Calculated properties

## CuFeSr2O4 (C2/m), (2+2) SL
r2SCAN results
remark: not the ground state; doubtful
hole effective mass (harmonic mean over directions): 0.867 m0

## ScCsO2 (R-3m)
LDA (VWN) results
hole effective mass (harmonic mean over directions): 0.974 m0

## LiBS2 (I-42d)
PBEsol results
hole effective mass (harmonic mean over directions): 0.476 m0
G_VRH: 37.48 GPa
aggregate Young's modulus Y (VRH): 96.04 GPa
stiffness matrix element C11: 138.6 GPa
stiffness matrix element C12: 33.10 GPa
stiffness matrix element C13: 60.03 GPa

## ZrRb2I3Br3 (R-3m), (2+2) SL
r2SCAN results
remark: doubtful
hole effective mass (harmonic mean over directions): 0.866 m0

## In2As2TeSSe4 (P3m1), (1+1) SL
rev-vdW-DF2 results
remark: doubtful: the gap is so narrow that the bands may be inverted
hole effective mass (harmonic mean over directions): 0.858 m0

## ZnCdS2 (R3m)
LDA results
hole effective mass (harmonic mean over directions): 0.345 m0

## Li2SiS3 (Cc)
LDA results
remark: doubtful
hole effective mass (harmonic mean over directions): 2.009 m0

## Sr4SeSTe2 (Pmm2)
r2SCAN results
hole effective mass (harmonic mean over directions): 0.461 m0

## MgCaGeSiN4 (P1), (2+2) SL
WC results
hole effective mass (harmonic mean over directions): 1.399 m0

## PtCsFrH2 (P4/nmm), (4+4) SL
vdW-DF2 results
remark: doubtful
hole effective mass (harmonic mean over directions): 3.060 m0

## MgCN2 (R-3m)
r2SCAN results
hole effective mass (harmonic mean over directions): 1.167 m0

## GaLaSe2 (Pmn2_1)
TPSS results
hole effective mass (harmonic mean over directions): 0.349 m0
median energy of optical transitions: 3.735 eV

## CdSiN2 (I-42d)
r2SCAN results
hole effective mass (harmonic mean over directions): 1.032 m0

## RbHTe (P2_1/m)
TM results
hole effective mass (harmonic mean over directions): 0.703 m0

## CdMgRbCsSb2 (Pmm2), (1+1) SL
r²SCAN+rVV10 results
hole effective mass (harmonic mean over directions): 0.402 m0

## BeMgCa2Sb2H2 (P3m1), (1+1) SL
PBEsol results
hole effective mass (harmonic mean over directions): 0.434 m0
G_VRH: 26.69 GPa
aggregate Young's modulus Y (VRH): 66.77 GPa
stiffness matrix element C11: 97.46 GPa
stiffness matrix element C12: 37.98 GPa
stiffness matrix element C13: 25.48 GPa

## LuYH2ClI3 (P3m1), (1+1) SL
LDA results
hole effective mass (harmonic mean over directions): 1.326 m0

## Y2SrSe2S2 (P2), (2+2) SL
PBEsol results
hole effective mass (harmonic mean over directions): 0.573 m0

## ReLaCs2N4 (I-4)
AM05 results
hole effective mass (harmonic mean over directions): 1.077 m0

## InScK2O4 (P-3m1), (1+1) SL
mBJ results
remark: doubtful
hole effective mass (harmonic mean over directions): 1.691 m0

## NaCaSb (F-43m)
PBEsol results
hole effective mass (harmonic mean over directions): 1.849 m0

## InKO2 (P6_3/mmc)
LDA results
remark: doubtful
hole effective mass (harmonic mean over directions): 1.611 m0

## LaCN2Cl (P2_1/m)
r2SCAN results
remark: doubtful
hole effective mass (harmonic mean over directions): 3.681 m0

## TiHfS4 (P-3m1), (2+2) SL
r²SCAN+D3(BJ) results
hole effective mass (harmonic mean over directions): 0.768 m0

## NaAgCd2In2S6 (Pc), 2 + 2 superlattice
PBEsol results
hole effective mass (harmonic mean over directions): 0.690 m0

## BiHgSrNa (F-43m)
WC results
remark: doubtful: the gap is so narrow that the bands may be inverted
hole effective mass (harmonic mean over directions): 0.233 m0

## KRbH2S2O6 (P-1), (2+2) SL
LDA results
remark: doubtful
hole effective mass (harmonic mean over directions): 5.629 m0

## LuGdO3 (P3m1), (1+1) SL
WC results
hole effective mass (harmonic mean over directions): 0.962 m0
highest spin magnetic moment among all atomic sites: 6.878 Bohr magnetons

## KNaCu2TeSe (P3m1), 1 + 1 superlattice
TASK results
hole effective mass (harmonic mean over directions): 0.265 m0

## AlScAg2O4 (P2/m), (3+3) SL
PBEsol results
hole effective mass (harmonic mean over directions): 1.408 m0

## RbCsBr2Cl4 (R-3m), (1+1) SL
PBEsol+D3 results
hole effective mass (harmonic mean over directions): 1.801 m0

## ScSbIn2O6 (R3), (1+1) SL
mBJ results
remark: doubtful
hole effective mass (harmonic mean over directions): 3.193 m0